r²SCAN+D3(BJ) gives Ta2ZrHfSe8 (space group P2/m) an average bond length from Ta to its 6 closest atoms of 2.606 Å. vdW-DF-cx gives a sheet of MoS2 (two layers, parallel, S over S) an EA of 4.16 eV. rVV10 predicts that GaPd2LaSb (space group Pma2) (superlattice period 2 + 2) has a mean density of states in a window of roughly ±0.4 eV centred on EF of 0.553 states/eV per atom. HSE06@PBE predicts that a sheet of ZrSSe (two layers, parallel, S over Se) has a theoretical min. direct gap of 2.217 eV.